formula	symmetry	case	method	remark	Fermi contact hyperfine coupling a_iso of ¹⁷O [MHz]	A_dip(¹⁷O) (A∥ = A_iso + 2A_dip) [MHz]	quadrupolar coupling constant χ of oxygen-17 [MHz]	N↑ − N↓ in the atom's Voronoi cell [electrons]
alpha-quartz SiO2	P3221	Hf on Si's site next to interstitial O, charge -1, spin 1/2, about C1 symmetry, nucleus: O with 2 Si at 1.59 to 1.61 Å, 2.61 Å from the atom with the most spin	PBEsol on HSE06 geometries	-	-12.9	-3.62	-5.38	0.022
monoclinic HfO2	-	S dopant on an O site, charge +1, spin 1/2, on the O site with 3 Hf at a mean 2.08 Å, about C1 symmetry, nucleus: O with 3 Hf at 2.06 to 2.15 Å, 3.0 Å from the atom with the most spin	DD-PBE0 on HSE06 geometries	this charge is never the stable one	-6.66	-4.14	1.87	0.028